Calculated properties

Formula; Space group; Functional; C_abs/V of a small sphere in water (400–700 nm) [μm²/μm³]; C_abs/V of a small sphere in water (700–1350 nm) [μm²/μm³]
Sr2Pt3GaAl4; P-4m2; DFT (r2SCAN); 27; 4.8
TiTeSe; P2/m; r²SCAN+rVV10; 14; 6.0
Ga4Al3; P63/m; DFT (r2SCAN); 4.3; 1.2
Ni4CuSi; C2/m; DFT (r2SCAN); 21; 4.7
Pt4Sb; Imma; DFT (r2SCAN); 11; 3.5
La2Rh2CuGe3; Amm2; DFT (r2SCAN); 16; 6.4
BaRh2Bi2; P21/m; r²SCAN+rVV10; 26; 6.4
ScRu2Al2; P4/mbm; DFT (r2SCAN); 13; 5.0
Ca4Ag2ZnGa; R-3m; DFT (r2SCAN); 36; 4.7
Y3Al3Ge2; Cmcm; DFT (r2SCAN); 14; 5.3
TiMoSi; Pnma; DFT (r2SCAN); 11; 4.4
BaNiAs; Pnma; r²SCAN+rVV10; 19; 5.6
Pd5Sb2Te2; C2/m; DFT (r2SCAN); 22; 4.3
Mg5Ge3; I4/mcm; DFT (r2SCAN); 8.3; 4.9
AuIn6Sn2; P-62m; DFT (r2SCAN); 6.3; 1.8
Sr2Au4GaSi3; P-4m2; DFT (r2SCAN); 23; 6.7